Calculated properties

V(Hf)–F(O) in ordered Hf0.5Zr0.5O2 in Pc (polar orthorhombic phase, Hf and Zr in alternate (001) planes, charge -3, on the O site with 2 Hf at 2.04 to 2.13 Å and 1 Zr at 2.17 Å, atom: F with 1 Hf at 2.14 Å, 1 Zr at 2.16 Å and 3 O at 2.46 to 2.76 Å, part of the defect) was studied in HSE06 ΔSCF on r²SCAN geometries (remark: such values missed their lab check, which had only other elements), where its F 1s core-level shift with respect to F_O in the +1 charge state equals -1.83 eV.
Within HSE06 ΔSCF on r²SCAN+rVV10 geometries, an F atom (bonded to 2 Hf of the surface) of reacted F2 (split into 2 × F (on Hf)) on a-HfO2 (6.7 OH/nm²) (0.84 nm⁻² coverage) (remark: not checked against measurements; one small patch, and a learned potential made the glass; other products may be lower) is found to have a F 1s binding energy shift relative to F bonded to F in gas-phase F2 of -7.41 eV.
An F atom (in CHF2; bonded to C; one of 2 alike) of reacted CF2 (turned into CH2F2O (with H2O from the slab, with no bond to the surface)) on a-Al2O3 (7.2 OH/nm²) (0.90 nm⁻² coverage) was studied in HSE06 ΔSCF on r²SCAN+rVV10 geometries (remark: not checked against measurements; one small patch, and a learned potential made the glass; the surface is metastable, as it has a lower form; other products may be lower), where its EB(F 1s) − EB(F 1s, F bonded to C in CF2 gas) equals -2.00 eV.
Within HSE06 ΔSCF on r²SCAN+rVV10 geometries, an F atom (in F5Mo; bonded to Mo, and to Ti of the surface; F-Mo 1.99 Å, F-surface Ti 2.12 Å) of reacted MoF6 (split into F5MoO (with O from the slab, on Ti) and F (on Ti)) on hydroxylated anatase TiO2(001), with 4.7 terminal OH per nm² (coverage 0.78 per nm²) (remark: not checked against measurements; the real surface's full reconstruction is left out; other products may be lower) is found to have an EB(F 1s) − EB(F 1s, F bonded to Mo in MoF6 gas) of -1.53 eV.
Within RPBE ΔSCF on r²SCAN+rVV10 geometries, an F atom (bonded to Hf, and to Mo of the surface; one of 3 alike) of intact adsorbed HfF4 on bare Mo(110) (coverage 0.89 per nm²) (remark: not checked against measurements) is found to have a chemical shift of the fluorine 1s binding energy relative to fluorine bonded to hafnium in HfF4 vapour, corrected by adding the work function of the adsorbate-free surface of -3.27 eV.
Within PBEsol ΔSCF on r²SCAN+rVV10 geometries, an F atom (bonded to Al of the surface) of adsorbed atomic F on bare Al(111) surface (0.91 nm⁻² coverage) (remark: not checked against measurements) is found to have a chemical shift of the fluorine 1s binding energy relative to fluorine bonded to hydrogen in HF vapour, corrected by adding the work function of the adsorbate-free surface of -6.27 eV.
Interstitial F in 4H-SiC in P63mc (4H polytype, charge -1, atom: F with 3 Si at 1.87 Å and 6 C at 2.26 to 2.29 Å, part of the defect) was studied in PBEsol ΔSCF on r²SCAN geometries (remark: such values missed their lab check, which had only other elements), where its F 1s core-level shift with respect to F_C in the +1 charge state equals -2.53 eV.
Within r²SCAN ΔSCF, V(Zn)–F(O) in ZnO (charge -1, atom: F with 3 Zn at 2.04 to 2.05 Å, part of the defect) (remark: such values missed their lab check, which had only other elements) is found to have a F 1s core-level shift with respect to F_O in the +1 charge state of -1.04 eV, an initial-state F 1s binding-energy shift with respect to the F_O defect with charge +1 of -1.29 eV and a final-state screening term in ΔEB(F 1s) relative to F_O(q = +1) of 0.25 eV.
An F atom (bonded to Ta; F-Ta 1.88 Å) of intact adsorbed TaF5 on bare Ru(0001) surface (0.99 nm⁻² coverage) was studied in r²SCAN ΔSCF on r²SCAN+rVV10 geometries (remark: not checked against measurements; a charge-transfer final state, so the main line may lie higher), where its ΔEB(F 1s) vs. TaF5(g) (F bound to Ta, 1.84 Å from its heavy neighbor) after adding the work function Φ of the adsorbate-free surface equals -4.40 eV and its final-state (screening) part of the F 1s shift (relative to F bonded to Ta in gaseous TaF5, 1.84 Å from its heavy neighbour, after adding the adsorbate-free surface's work function) equals -2.61 eV.
Within PBEsol ΔSCF on r²SCAN+rVV10 geometries, an F atom (bonded to Ir of the surface) of reacted hexafluorobutadiene (split into F (on Ir) and C4F5 (on Ir and O)) on Ir(111)-(2×2) with 0.25 ML of O in fcc sites (0.98 nm⁻² coverage) (remark: not checked against measurements; other products may be lower) is found to have a ΔEB(F 1s) vs. C4F6(g) (F bound to C, 1.31 Å from its heavy neighbor) after adding the work function Φ of the adsorbate-free surface of -6.73 eV.
An F atom (in C2F3O2; bonded to C; one of 3 alike) of reacted CF3COOH (split into C2F3O2 (on Si) and H (on O)) on dried amorphous SiO2, with strained, exposed Si and 1.4 free OH per nm² (coverage 0.69 per nm²) was studied in HSE06 ΔSCF on r²SCAN+rVV10 geometries (remark: not checked against measurements; one small patch, and a learned potential made the glass; the surface is metastable, as it has a lower form; other products may be lower), where its EB(F 1s) − EB(F 1s, F bonded to C in CF3COOH gas) equals -0.39 eV.
Within r²SCAN ΔSCF on r²SCAN+rVV10 geometries, an F atom (in CF2; bonded to C; one of 2 alike) of reacted CF4 (split into CF2 (on Ta) and 2 × F (on Ta)) on clean, distorted cubic TaN(100) surface (0.65 nm⁻² coverage) (remark: not checked against measurements; the thin slab distorts; the surface is metastable, as it has a lower form; the slab is probably too thin, so it may be 0.4 eV off; other products may be lower) is found to have a chemical shift of the fluorine 1s binding energy relative to fluorine bonded to carbon in CF4 vapour, corrected by adding the work function of the adsorbate-free surface of -5.38 eV, an initial-state contribution to the F 1s core-level shift relative to F bonded to C in gas-phase CF4, with the work function of the adsorbate-free surface added of -1.26 eV and a final-state term of ΔBE(F 1s) vs. F bonded to C in gas-phase CF4, after adding the work function Φ of the adsorbate-free surface of -4.12 eV.
Within r²SCAN ΔSCF, the F(i) defect in zincblende Si0.5Ge0.5 (an ordered alloy, charge +1, atom: F with 1 Si at 1.69 Å and 1 Ge at 1.97 Å, part of the defect) (remark: such values missed their lab check, which had only other elements; metastable, as the same atoms form a lower defect; one k-point can split like atoms by about 0.3 eV) is found to have a F 1s binding energy minus that of interstitial fluorine in charge state -1 of 3.43 eV, a F 1s BE shift due to initial-state effects, relative to the F_i defect at q = -1 of 2.91 eV and a final-state contribution to the F 1s core-level shift relative to interstitial F in charge state -1 of 0.52 eV.
Within r²SCAN ΔSCF on r²SCAN+rVV10 geometries, an F atom (bonded to C, and to Ti of the surface; F-C 1.33 Å, F-surface Ti 2.41 Å) of intact adsorbed hexafluorobutadiene on bare (001) surface of C54-TiSi2 (0.64 nm⁻² coverage) (remark: not checked against measurements; the thin slab distorts; the surface is metastable, as it has a lower form; at best metastable, as a reacted form is lower) is found to have a ΔEB(F 1s) vs. C4F6(g) (F bound to C, 1.31 Å from its heavy neighbor) after adding the work function Φ of the adsorbate-free surface of -1.84 eV, an initial-state part of the F 1s shift (relative to F bonded to C in gaseous C4F6, 1.31 Å from its heavy neighbour, after adding the adsorbate-free surface's work function) of 0.75 eV and a final-state (screening) part of the F 1s shift (relative to F bonded to C in gaseous C4F6, 1.31 Å from its heavy neighbour, after adding the adsorbate-free surface's work function) of -2.59 eV.
An F atom (bonded to Ti of the surface) of the adsorbed product of the step MoF6 → MoF5* + F* on bare (100) face of TiN (0.86 nm⁻² coverage) was studied in RPBE ΔSCF on r²SCAN+rVV10 geometries (remark: not checked against measurements; the program warned about the relaxation's electronic state; may be in another magnetic state; the product may have lower forms), where its chemical shift of the fluorine 1s binding energy relative to fluorine bonded to molybdenum in MoF6 vapour, corrected by adding the work function of the adsorbate-free surface equals -6.79 eV.
An F atom (in C2HF3O2; bonded to C; one of 3 alike) of reacted CF3COOH (inserted into a surface Si-Si bond) on H-terminated Si(100)-(2×1) (one H per dimer atom) (0.85 nm⁻² coverage) was studied in HSE06 ΔSCF on r²SCAN+rVV10 geometries (remark: not checked against measurements; other products may be lower), where its EB(F 1s) − EB(F 1s, F bonded to C in CF3COOH gas) equals -1.93 eV.